First-principles data

* Sn6YLa in Fm-3m: DFT-r2SCAN r2SCAN logarithmically averaged phonon energy ħω_log 7.9 meV, intrinsic London penetration depth 41 nm, clean-limit coherence length (r2SCAN) 92 nm, relative width of the superconducting gap distribution on the Fermi surface (r2SCAN functional) 19 %, electron–phonon coupling constant times mean square phonon energy in r2SCAN 93 meV²